Ge6S3Se2Te (space group P3m1); PET-OMat-S (machine-learned potential); Voigt–Reuss–Hill shear modulus: 20.76 GPa; aggregate Young's modulus Y (VRH): 51.93 GPa; single-crystal elastic constant C11: 81.93 GPa; single-crystal elastic constant C12: 25.40 GPa; single-crystal elastic constant C13: 24.75 GPa; single-crystal elastic constant C33: 32.63 GPa
wurtzite MgO (space group P6₃mc, no. 186); HSE03; computed bandgap energy: 4.8 eV; vs lab value: MgO (phase not stated): band gap 7.8 eV (bulk value, approximate)